Calculated properties

When adsorbed N atom on CH2CHCHCH2-precovered Mo(110), CH2CHCHCH2 precoverage 1.8 × 10¹⁴ cm⁻² (surface cell area 1.12 nm²) is calculated with rev-vdW-DF2 (remark: the layer has a lower arrangement that the search missed), the smallest bond length between N of the adsorbate and Mo of the surface is 1.96 angstrom.
When the Mn_{Al} defect in sapphire (Al2O3) (charge +1, spin 3/2, about C3 symmetry, nucleus: Mn with 6 O at 1.87 to 1.92 Å, part of the defect and with the most spin) is calculated with r2SCAN on HSE06 geometries, the spin-up minus spin-down electron count in the atom's Voronoi cell is 2.819 electrons.
We ran DFT-HSE06 on the Hf_{Mg} defect in cubic MgO (space group Fm-3m) (μ_tot(q = +1) = 1 μB, μ_tot(q = 0) = 2 μB) and found that its total mass-weighted distortion ΔQ (+1/0) is 1.30 amu^½ Å and its largest single-atom relaxation between charge states +1 and 0 is 0.11 angstrom.
We ran optB88-vdW//rev-vdW-DF2 on the splitting of SiI2N(CH3)2* into N(CH3)2* and SiI2* on the silicon-terminated (021) face of ZrSi2 (c the shortest axis, b the longest) (remark: not checked against measurements) and found that its reaction energy at infinite separation of the adsorbed species is -0.54 eV.
When the (S_{Si}–Pt_{Si}) defect complex in diamond cubic Si (space group Fd-3m) (ground-state structure at each charge state q) is calculated with DFT-HSE06 (remark: the spin is unsure), the change in defect formation energy at -1.5% volumetric strain under hydrostatic deformation, charge state 0 is -45 meV, the change in defect formation energy at +1.5% volumetric strain under hydrostatic deformation, charge state 0 is 41 meV, the E_f(ε) − E_f(0) for charge state q = 0, biaxial strain ε = -2% in the (001) plane, most favorable orientation is -120 meV, the E_f(ε) − E_f(0) for charge state q = 0, biaxial strain ε = +2% in the (001) plane, most favorable orientation is 34 meV, the strain-induced shift in formation energy for the lowest-energy defect orientation, uniaxial stress along [110], -1% strain, q = 0 is -53 meV and the strain-induced shift in formation energy for the lowest-energy defect orientation, uniaxial stress along [110], +1% strain, q = 0 is -20 meV.
We ran HSE06 (partly with r2SCAN force constants) + T-matrix and Boltzmann transport on oxygen vacancies in monoclinic ZrO2 (space group P2_1/c) (fourfold-coordinated O site, neutral, defect concentration 1×10²⁰ cm⁻³, T = 300 K, RTA) (remark: the same calculation in r2SCAN missed its lab check; the host's anharmonic force constants fit less well than usual; a lower structure may have been missed; this charge state may not be the stable one) and found that its upper cutoff frequency for 50% of the cumulative phonon thermal conductivity is 2.9 THz and its phonon mean free path (MFP) at which cumulative κ reaches 50% of the total is 26 nm.
When a Zn atom (bonded to 4 O; to 5 O without the defect; 3.80 Å from the defect) at an O vacancy with one H 2.4 Å away (charge -1; as H on metal; the missing O was bonded to 2 In, 1 Ga and 1 Zn; the metals nearest to the vacant site are In at 1.7 Å, Ga at 1.9 Å, Zn at 2.3 Å, In at 2.6 Å and Zn at 3.4 Å) in amorphous In-Ga-Zn-O (In:Ga:Zn = 1:3:6) is calculated with LAK on r2SCAN geometries (remark: such values missed their lab check; a learned potential made the glass; it may ionize in a larger cell; metals trap two of the electrons, and in HSE06 such forms are almost never as stable as charge +1), the nuclear quadrupole coupling constant C_Q of ⁶⁷Zn is 18.4 MHz.
When polar Pca2₁ HfO2 containing Ca on 6.25% of cation sites together with compensating O-site vacancies on 3.12% of O sites (biaxially strained (-2%) (001) film, single Hf30Ca2O62 SQS, coherent polarization reversal by exchange of the polar and nonpolar spacer layers) is calculated with r2SCAN+rVV10, the average relative displacement of anions and cations on polarization reversal is 0.535 angstrom and the path-averaged effective charge of an anion is -2.04 e.
We ran DFT-r2SCAN on an O atom (bonded to 1 Ga and 2 Zn; 3.72 Å from the defect) at interstitial H (charge -1; as a hydroxyl; nearest metals Zn at 2.3 Å, Zn at 2.5 Å, Zn at 2.6 Å, Zn at 2.6 Å and Ga at 2.8 Å) in Ga-Zn-O in the amorphous phase (Ga:Zn at. ratio 1:1) (remark: such values missed their lab check; a learned potential made the glass; metals trap two of the electrons) and found that its NQCC C_Q for ¹⁷O is 4.47 MHz and its η_Q is 0.22.
We ran HSE06 on r2SCAN geometries on substitutional S on the Zn site at the Zn-core 30° Shockley partial in cubic ZnS (space group F-43m) (Burgers vector 1/6⟨112⟩, line along ⟨110⟩, glide plane (111), core structure: glide set, unreconstructed, one defect per 15.2 Å of line) (remark: the same calculation in r2SCAN missed its lab check in Si) and found that its E_b to the dislocation (q = 0, E_b > 0 attractive) is 1.66 eV.
We ran r2SCAN on r2SCAN+rVV10 geometries on a C atom (bonded to O, and to Ga of the surface) of intact adsorbed CO on bare GaAs(110) (coverage 0.74 per nm²) (remark: less sure, as electrons probably drifted into a level that the hole pulls down) and found that its atoms-in-molecules (AIM) charge on C with the core vacancy present and its charge counted is 0.47 e and its screening electrons gained by the adsorbate with the core hole (Bader count, which overstates charge transfer) is 0.94.
When an Al atom (in C4H10AlO; bonded to O and C, and to 2 N of the surface) of the adsorbed product of the step N-H* + AlMe2(OiPr) → N-AlMe(OiPr)* + CH4 on α-cristobalite SiO2(101) with 4.9 NH2 per nm² (coverage 0.61 per nm²) is calculated with PBEsol ΔSCF on r2SCAN+rVV10 geometries (remark: its lab check passed, but had no case like this; one of several forms of this termination; the surface is metastable, as it has a lower form; its calibration, in a metal, may not carry over; the product may have lower forms), the Al 2p3/2 core ionization energy (relative to the vacuum level of the surface with no adsorbate, calibrated using one experimental peak) is 77.46 eV.
We ran DFT-r2SCAN on polar orthorhombic (Pca21) HfO2 with Sc on 6.25% of the cation sites and compensating vacancies on 1.56% of the O sites ((001) film at -2% biaxial strain, one quasi-random Hf30Sc2O63 cell, uniform polarization reversal with oxygen crossing the cation planes, through Pbcm) (remark: the same calculation in r2SCAN+rVV10 missed its lab check; real films switch at far lower fields) and found that its theoretical intrinsic coercivity from the steepest slope of the polarization-reversal path, forward is 21.5 MV/cm and its E_c,int from the path's maximum slope, backward direction is 22.9 MV/cm.
When the Sb_{W} defect in trigonal W2C (space group P-31m) (chemical potentials bounded by the elemental phases or spontaneous vacancy formation, competing compounds not considered) is calculated with RPBE on r2SCAN geometries (remark: not checked against measurements), the Sb impurity formation energy in the W-rich limit, referenced to bulk Sb is 4.34 eV and the Sb impurity formation energy in the C-rich limit, referenced to bulk Sb is 4.29 eV.
When a free-standing 0.63 nm diameter [100] nanowire of Cu3Al (space group Pmmn) (with the a axis shorter than b, 11 atoms per repeat, as Al3Cu8) is calculated with DFT-r2SCAN (remark: not checked against measurements), the excess energy with respect to bulk at 0 K with metallic aluminum as the reference for surplus atoms is 0.908 eV/atom and the excess energy normalised by nominal surface area (T = 0 K, extra atoms referred to aluminum metal) is 1.92 J m⁻².
We ran DFT-r2SCAN on Ag at the Σ3 (111)[1-10] symmetric tilt grain boundary in bcc W (substituting on the most compressed W site, one solute atom per 0.70 nm²) (remark: this method missed its lab check) and found that its segregation energy relative to a substitutional site in bulk W (negative = favorable segregation) is -0.90 eV.
We ran DFT-HSE06 on F on N's site next to Zn on Ga's site in wurtzite GaN (space group P63mc) (in its lowest form at each charge) (remark: not checked against measurements) and found that its relaxation volume ΔV_rel of the -1 charge state, Fermi energy at the valence band edge is 6.6 Å^3, its relaxation volume of the defect with charge -1, electron chemical potential at the CBM is 0.5 Å^3, its strain derivative of the defect formation energy, dE_f/dε, for biaxial tension in the (001) plane, q = -1, E_F at the VBM is -29 meV/%, its strain sensitivity of the defect formation energy under [100] uniaxial tensile stress, signed minimum over orientations (q = -1, Fermi level at VBM) is -50 meV/% and its formation energy change per unit tensile strain under [100] uniaxial stress, highest value over orientations, q = -1, E_F at the valence band maximum is 51 meV/%.
We ran transition-state theory with Eckart tunneling on CCSD(T)//ωB97X-D3(BJ) on the protolysis SnCl2 + CH3C(O)OH → Sn(CH3C(O)O)Cl + HCl (gas phase) (remark: the same calculation in ωB97M-V missed its lab check on rates; its basis overbinds saddles with such heavy atoms, so the barrier is probably too low) and found that its log10 of the high-pressure-limit rate constant (cm³ molecule⁻¹ s⁻¹) at 100 °C is -14.4, its log10 of the high-pressure-limit rate constant (cm³ molecule⁻¹ s⁻¹) at 200 °C is -14.4, its log10 of the high-pressure-limit rate constant (cm³ molecule⁻¹ s⁻¹) at 300 °C is -14.4 and its log10 of the high-pressure-limit rate constant (cm³ molecule⁻¹ s⁻¹) at 400 °C is -14.4.
When a self-supporting film (orientation (11-20), thickness 3.01 nm) of hexagonal Os (space group P6_3/mmc) (22-monolayer film, J ∥ [0001], 300 K) is calculated with DFT-r2SCAN (remark: not checked against measurements; magnetic here, unlike the bulk, perhaps spuriously; functionals differ widely on its moments), the ballistic-limit G/W (chemical potential shift Δμ = -0.2 eV) is 40.8 G₀/nm, the ballistic-limit G/W (chemical potential shift Δμ = -0.1 eV) is 37.3 G₀/nm, the ballistic-limit G/W (chemical potential shift Δμ = +0.1 eV) is 36.8 G₀/nm and the ballistic-limit G/W (chemical potential shift Δμ = +0.2 eV) is 36.3 G₀/nm.
We ran RPBE//r2SCAN+rVV10 on the reaction AlMe2* → AlMe* + Me* (further dissociation; following AlMe3 → AlMe2* + Me*; the grafted Al is bonded to two O of the surface) on pristine anatase TiO2(101) (1.16 nm² surface cell) (remark: not checked against measurements) and found that its energy change of the reaction is 0.69 eV and its reaction energy for forming the product at the most favorable site found is 0.43 eV.
When an F atom (bonded to 3 Pd of the surface; one of 2 alike) of reacted F2 (split into 2 × F (on Pd)) on bare (111)-oriented palladium surface (areal coverage of 0.95 per square nanometer) is calculated with r2SCAN ΔSCF on r2SCAN+rVV10 geometries (remark: its lab check passed, but had no case like this; other products may be lower), the F 1s binding energy (referenced to the Fermi level, calibrated to one measured line) is 681.99 eV.
When the reaction SiBrI2* → SiBrI* + I* on Sc/Si-terminated ScSi(010) (axes c < a < b) is calculated with harmonic transition-state theory on RPBE//rev-vdW-DF2 (remark: further bonds break past the saddle), the lg(k_fwd/s⁻¹) at 200 °C is 11.7, the lg(k_fwd/s⁻¹) at 300 °C is 11.8, the lg(k_fwd/s⁻¹) at 400 °C is 11.9 and the log10 of the reverse rate constant in s⁻¹ at 300 °C, per site at unit coverages is 1.3.
We ran HSE06 on r2SCAN geometries on an O atom (bonded to 2 In and 2 Zn; 3.32 Å from the defect) at an O vacancy (charge +2; the missing O was bonded to 1 In and 3 Zn; nearest metals Zn at 2.1 Å, Zn at 2.1 Å, In at 2.5 Å, Zn at 2.8 Å and In at 3.3 Å) in In-Zn-O in the amorphous phase (In:Zn at. ratio 1:3) (remark: such values missed their lab check; a learned potential made the glass) and found that its NQCC C_Q for ¹⁷O is -2.69 MHz.
We ran PBE0-D3(BJ)//ωB97X-D3(BJ) on the product complex of the gas-phase protolysis Mo(N(CH3)2)4 + (CH3)2NNH2 → Mo(CH3N(CH3)NH)(N(CH3)2)3 + HN(CH3)2 (singlet) (remark: not checked against measurements) and found that its relative enthalpy at 298 K (vs. separated reactants) is -45.6 kJ mol⁻¹.